Simulation summary

- trigonal LiPtTe2 (P-3m1, no. 164): r2SCAN+rVV10 shear modulus 19 GPa, Young's modulus 49 GPa
- rhombohedral Sc20Zr7N26 (R-3m, no. 166): r2SCAN meta-GGA shear modulus 167 GPa, Young's modulus 400 GPa
- Ra3Sn (Pnma): r2SCAN meta-GGA shear modulus 8 GPa, Young's modulus 18 GPa
- orthorhombic Tl4Pb2Bi (Immm, no. 71): r2SCAN meta-GGA shear modulus 8 GPa, Young's modulus 22 GPa
- TiSi2O6 (C2): r2SCAN meta-GGA shear modulus 26 GPa, Young's modulus 57 GPa
- ZnNiO3 (R-3): r2SCAN+U shear modulus 69 GPa, Young's modulus 186 GPa
- TmCuZnS3 (R3m): r2SCAN+rVV10 shear modulus 39 GPa, Young's modulus 101 GPa
- tetragonal ScGa2Al (P4/mmm, no. 123): r2SCAN meta-GGA shear modulus 58 GPa, Young's modulus 142 GPa
- cubic BiRhSe (P2_13, no. 198): r2SCAN+rVV10 shear modulus 64 GPa, Young's modulus 163 GPa
- tetragonal K2MgP (P4/nmm, no. 129): r2SCAN meta-GGA shear modulus 8 GPa, Young's modulus 18 GPa
- MnAl6C4 (P-3m1): r2SCAN meta-GGA shear modulus 93 GPa, Young's modulus 227 GPa
- beta-MnSe: r2SCAN+rVV10 shear modulus 14 GPa, Young's modulus 39 GPa